Simulation summary

Task: estimate the DFT-LDA result for SiGeO<sub>4</sub> (I4<sub>1</sub>md, #109).
Answer: enthalpy of mixing ΔH<sub>mix</sub> from the P42/mnm end members SiO<sub>2</sub> and GeO<sub>2</sub> 23.04 meV atom⁻¹

Q: What does DFT-LDA give for the (001) facet of LiCoAs (lithium cobalt arsenide) (P4/nmm, #129) (t<sub>film</sub> = 12.1 Å) (remark: doubtful: it includes the strain energy of another functional's geometry)?
A: The E<sub>surf</sub> is 0.6 J m⁻².

Task: estimate the GGA-PBE result for the (110) surface of zinc-blende GaN (F-43m) (11.2 Å film).
Answer: E<sub>surf</sub> 1.7 J m⁻²

Q: What does DFT-LDA give for the (010) facet of intermetallic Fe<sub>3</sub>Co (Cmmm, #65) (t<sub>film</sub> = 5.9 Å)?
A: The work function φ is 4.4 eV.

Q: What does PET-OMat-S (machine-learned potential) give for the (001) facet of intermetallic WMo<sub>2</sub> (Fmmm, #69) (t<sub>film</sub> = 20.2 Å)?
A: The E<sub>surf</sub> is 2.8 J m⁻².

Q: What does DFT-LDA give for Ba2TiSnO6 (Fm-3m)?
A: The B<sub>0</sub> is 180 GPa.

Q: What does GGA-PBEsol give for intermetallic Ni<sub>4</sub>AuCuSn<sub>2</sub> (R-3m, #166)?
A: The DOS near E<sub>F</sub> (about ±0.4 eV) is 0.532 states/eV per atom.

Q: What does r²SCAN give for a neutral Al-on-Zr antisite (Al<sub>Zr</sub>) in Al<sub>4</sub>Zr<sub>2</sub>C<sub>5</sub> (aluminum zirconium carbide) (R-3m, #166) (44-atom host supercell, chemical potentials taken from the elemental phases)?
A: The defect formation enthalpy ΔH<sub>f</sub> is 3.7 eV.

Q: What does optB86b-vdW give for the (11-20) surface of delta-WN (P-6m2) (10.0 Å film) (remark: doubtful: it includes the strain energy of another functional's geometry)?
A: The E<sub>surf</sub> is 2.2 J m⁻².

Q: What does GGA-PBE give for intermetallic LaAu (Cmcm, #63)?
A: The theoretical bandgap is 0.0 eV.

Q: What does GGA-PBE give for a neutral La interstitial (La<sub>i</sub>) in intermetallic La<sub>2</sub>MgIn<sub>9</sub> (P-3m1, #164) (36 atoms per supercell)?
A: The DOS near E<sub>F</sub> (about ±0.4 eV) is 0.538 states/eV per atom.

Q: What does r²SCAN give for TaNbO5 (C2/m)?
A: The formation enthalpy is -3.0 eV per atom.

Task: estimate the GGA-PBE result for a neutral vacancy on the Si sublattice (v<sub>Si</sub>) (next to 3 Mo, 5 Si and 2 W) in VWMo<sub>2</sub>Si<sub>8</sub> (vanadium tungsten molybdenum silicide) (I-4m2, #119) (24 atoms per supercell).
Answer: average outward movement of the atoms coordinating the defect site -0.009 angstrom and largest host-atom relaxation distance 0.129 angstrom

Task: estimate the PET-OMat-S (machine-learned potential) result for the (110) facet of AlN (aluminum nitride) (F-43m, #216) (t<sub>film</sub> = 18.6 Å).
Answer: E<sub>surf</sub> 2.3 J m⁻²

Task: estimate the GGA-PBEsol result for a neutral Al vacancy (site 1 of 2) in dhcp Al (P63/mmc) (36-atom cell, from the pure elements) (remark: doubtful).
Answer: defect formation enthalpy ΔH<sub>f</sub> 0.8 eV

Q: What does AM05 give for the (110) facet of HfNF (F-43m, #216) (t<sub>film</sub> = 16.3 Å)?
A: The conduction band minimum below the vacuum level is 1.5 eV.

Q: What does DFT-LDA give for a neutral vacancy on the O sublattice (V<sub>O</sub>) (next to 2 Nb) in ZrNbO<sub>4</sub> (zirconium niobium oxide) (P-4m2, #115) (24 atoms per supercell)?
A: The DOS near E<sub>F</sub> (about ±0.4 eV) is 0.359 states/eV per atom.

Task: estimate the r²SCAN result for Co-site Ga (Ga<sub>Co</sub>) in A15 V<sub>3</sub>Co (x_Ga = 25%).
Answer: DOS near E<sub>F</sub> (about ±0.4 eV) 1.027 states/eV per atom

Q: What does r²SCAN give for a neutral vacancy on the Si sublattice (V<sub>Si</sub>) (site 3 of 8) in HfTi<sub>7</sub>Si<sub>8</sub> (hafnium titanium silicide) (Pm, #6) (32 atoms per supercell)?
A: The average outward movement of the atoms coordinating the defect site is -0.015 angstrom and the largest host-atom relaxation distance is 0.166 angstrom.

Q: What does r²SCAN give for Cs<sub>2</sub>BrI (P4/mmm, #123)?
A: The lattice parameter along the a axis is 4.468 angstrom, the unit cell dimension c is 8.956 angstrom, the calculated density is 4.390 g/cm³, the average distance from each atom to its closest neighbor is 3.838 angstrom and the shortest nearest-neighbor distance is 3.802 angstrom.

Q: What does GGA-PBE give for N-site O (O<sub>N</sub>) (site 1 of 3) in Hf<sub>6</sub>CN<sub>5</sub> (P-3m1, #164) (substituted fraction x = 1/15)?
A: The lattice parameter along the a axis is 3.226 angstrom, the unit cell dimension c is 15.75 angstrom, the doped-site bond distance d<sub>avg</sub>, averaged over the 6 nearest neighbours is 2.372 angstrom and the relative change in mean atomic volume is 0.177 %.

Q: What does optB86b-vdW give for a neutral Ge-on-Sn antisite in Si3Ge2Sn (P3m1) (24-atom cell, from the pure elements) (remark: doubtful: it includes the strain energy of another functional's geometry)?
A: The defect formation enthalpy ΔH<sub>f</sub> is -0.5 eV.

Task: estimate the DFT-LDA result for a neutral Pb interstitial (Pb<sub>i</sub>) in MgPbZr<sub>2</sub>S<sub>6</sub> (magnesium lead zirconium sulfide) (Pm, #6) (30-atom host supercell, chemical potentials taken from the elemental phases) (remark: doubtful: it includes the strain energy of another functional's geometry).
Answer: defect formation enthalpy ΔH<sub>f</sub> 0.1 eV

Task: estimate the rev-vdW-DF2 result for the (100) facet of intermetallic In<sub>6</sub>Al (C2/m, #12) (t<sub>film</sub> = 5.8 Å).
Answer: DOS near E<sub>F</sub> (about ±0.2 eV) 0.531 states/eV per atom

Task: estimate the HSE result for the (110) surface of CdO (Fm-3m) (11.7 Å film).
Answer: ionisation energy 5.5 eV

Q: What does r2SCAN+D3(BJ) give for a neutral vacancy on the S sublattice (V<sub>S</sub>) in Mo<sub>4</sub>SSe<sub>4</sub>Te<sub>3</sub> (P3m1, #156) (48 atoms per supercell)?
A: The average outward movement of the atoms coordinating the defect site is -0.005 angstrom and the largest host-atom relaxation distance is 0.104 angstrom.

Task: estimate the GGA-PBEsol result for GaAl<sub>3</sub>As<sub>4</sub> (gallium aluminum arsenide) (Cc, #9).
Answer: V/N 23 Å³/atom

Task: estimate the GGA-PBEsol result for the (100) facet of InGaAlAs<sub>3</sub> (indium gallium aluminum arsenide) (Imm2, #44) (t<sub>film</sub> = 4.1 Å).
Answer: average distance from each atom to its closest neighbor 2.439 angstrom, slab thickness between the outermost nuclei 2.715 angstrom and shortest nearest-neighbor distance 2.400 angstrom

Task: estimate the GGA-PBEsol result for Fe-site Mo (Mo<sub>Fe</sub>) in BaFeCoAs<sub>2</sub> (barium iron cobalt arsenide) (I-4m2, #119) (substituted fraction x = 1/5) (remark: doubtful: it includes the strain energy of another functional's geometry).
Answer: substitution energy E<sub>sub</sub> 0.4 eV

Q: What does HSE06@PBE give for a 2D slab of InGaSSe (R3m, #160) (thickness of 4 layers) (remark: doubtful)?
A: The conduction band minimum below the vacuum level is 5.3 eV.

Task: estimate the revPBE result for the (100) facet of intermetallic RhCuAl<sub>4</sub> (I422, #97) (t<sub>film</sub> = 6.0 Å).
Answer: DOS near E<sub>F</sub> (about ±0.2 eV) 0.629 states/eV per atom

Task: estimate the DFT-LDA result for a neutral vacancy on the Au sublattice (V<sub>Au</sub>) in intermetallic PtAuIn<sub>4</sub> (R-3m, #166) (24 atoms per supercell).
Answer: DOS near E<sub>F</sub> (about ±0.4 eV) 0.409 states/eV per atom